Crystal, System, Functional, Remark, Activation barrier from the adsorbed reactant [eV]
formation of cyclo[CH2CH2CH2CH2CHCH]* and H* from cyclo[CH2CH2CH2CH2CH2CH]* on the Mo(110) facet, -, RPBE//rev-vdW-DF2, -, 0.47
cleavage of adsorbed CH3C(CH2)CH2 into a surface-bound trimethylenemethane ligand and one hydrogen adatom on Ru(0001), tmm: trimethylenemethane, rev-vdW-DF2, this method missed its lab check, 0.35